Simulation summary

1. RhCuAl₂ [P4mm], biaxially strained by +2% in the (001) plane: PET-MAD-S 1.6 (machine-learned potential) volume 13.9 Å³/atom